Calculated properties

Ti₃NiPt₃Bi₄ (Cm); r²SCAN; formation energy: -0.52 eV per atom
W₃Mo₄ (C2/m); r²SCAN; density of states within about 0.2 eV of the Fermi level: 0.512 states/eV per atom
Fe₃Al₂Si₃ (P1̄); PBEsol; formation energy: -0.58 eV per atom
SrNiSi₃ (I4mm), substitutional germanium impurity at the silicon site (GeSi) (5-fold site), 1 in 27; r²SCAN; substitution energy: -0.01 eV
InGaPSb (P3m1), (11-20) surface, 6.3 Å film; PET-OMat-S (machine-learned potential); surface energy: 0.26 J/m²
Rh2Pt4In3Sn5 (Pm); vdW-DF2 (remark: doubtful: it includes the strain energy of another functional's geometry); formation energy: -0.24 eV per atom
HgZn2Te3 (I-4m2); PBEsol (remark: without LO-TO splitting); highest zone-center phonon frequency: 185 cm⁻¹
TlInSe, (100)-oriented slab, about 11 Å thick (on the ordered crystal's own axes), with Ag for the outermost Tl; PBEsol; mean distance to the nearest neighbour: 2.781 Å; height between the outermost atoms: 8.984 Å; distance from a replaced site to the nearest atom of the rest of the film: 2.577 Å
Sr₂InReO₆(010) surface (P2₁/c), 11.5 Å film; PBEsol (remark: doubtful: two programs disagree under PBEsol); net magnetic moment: 0.20 μB per atom
Cd₂Si₂AsP₃ (C2); GW (G₀W₀@r2SCAN); calculated band gap: 1.89 eV
Mg₂Cd₄SSe₅ (Pm), neutral selenium vacancy defect (VSe) (site 3 of 5), 48-atom cell; HSE06 (remark: doubtful); calculated widest gap near the Fermi level: 2.207 eV; calculated gap between filled and empty levels: 2.207 eV
IrCo₅Ni (I4mm), substitutional gold impurity at the iridium site (AuIr), 1 in 5; MACE-MPA-0 (machine-learned potential); substitution energy: 0.55 eV
CoNi₂Cu₂(0001) surface (P3̄m1), 10.2 Å film; HSE06; calculated band gap: 0.00 eV
TiW₂(001) surface (I4/mmm), 9.5 Å film; r²SCAN; surface energy: 4.63 J/m²
TiAl₂Cl₈ (C2/c), neutral aluminum vacancy defect (VAl), 44-atom cell; HSE06+D3(BJ) (remark: doubtful); calculated widest gap near the Fermi level: 1.347 eV
Mg3La (P63/mmc), (0001) surface, 7.9 Å film; sX-LDA; calculated band gap: 0.00 eV [experiment: bulk Mg3La (Fm-3m): band gap 0 eV (a metal, no gap)]
Sr4CaTe5 (I4/mmm); LDA; hole mass (harmonic mean over directions): 0.318 m_e
CoNi₂Cu₂Al₅ (P4mm); PET-OMat-S (machine-learned potential); elastic constant C44: 101.8 GPa; Poisson's ratio (Hill average): 0.326
Sr₂GeAs₂ (P2₁/c); mBEEF; hole mass (harmonic mean over directions): 1.017 m_e; median energy of the optical transitions: 3.462 eV
RbAlPH (P63mc), Sn substituting for P, 1 in 18; LDA (remark: doubtful: it includes the strain energy of another functional's geometry); substitution energy: 2.56 eV
ZrSe₂Br₂ (P1̄), ultrathin sheet, 1 layer; PET-MAD-S 1.6+D3(BJ) (machine-learned potential); cleavage energy: 0.28 J/m²
Ba2InTe4 (P21/m), neutral In-on-Te antisite (site 2 of 3), 28-atom cell, from the pure elements; LDA (remark: doubtful: it includes the strain energy of another functional's geometry); formation energy: 1.78 eV
Sr₂PdZnAl₆ (R3̄), substitutional indium impurity at the aluminum site (InAl), 1 in 24; PET-MAD-S 1.6 (machine-learned potential); substitution energy: 0.14 eV
GeBrAt (P3m1), neutral germanium vacancy defect (VGe), 27-atom cell; r2SCAN+rVV10; mean outward shift of the defect site's first shell of neighbours: -0.032 Å; largest shift of a host atom: 0.326 Å